[MACE-MPA-0 (machine-learned potential)] monoclinic AgCo₂Cu₂Al₅ (space group C2/m, #12): K_0 = 125 GPa